DFT results

* MgO, (110) face, thickness t = 22.3 Å: r2SCAN meta-GGA EA 2.07 eV [experiment: MgO (Fm-3m): electron affinity 1 eV]